Compound & Symmetry & Case & Theory & Remark & Transition level above valence band (+3/+2) [eV] & Transition level below conduction band (+3/+2) [eV] \\
\hline
InGaZnO4 & P2/m & Al–vacancy defect pair (Al_Zn–V_O), with its cations ordered, on the O site with 3 In + 1 Zn neighbours at a mean 2.12 Å, net spin 0 μB at charge +3 and 1 μB at charge +2 & DFT-HSE06 & one charge is never the lowest (negative U); the pair isn't bound at some charges & 2.49 & 0.53 \\